Computed values

Calculations on beryllium on the aluminum site in delafossite silver aluminate in R-3m (in equilibrium with the phases into which the crystal would decompose) with r²SCAN with HSE06 band edges yield a formation energy with Fermi level at valence band top (charge 0) of 3.18 eV and a formation energy with Fermi level at valence band top (charge -1) of 3.34 eV.

Calculations on a self-trapped hole polaron in Y(SeO₃)F in P2₁/m with r2SCAN meta-GGA yield a trapping energy of 0.65 eV, a level above valence band of 1.78 eV, a distortion energy of 1.13 eV and a hopping barrier of 0.12 eV.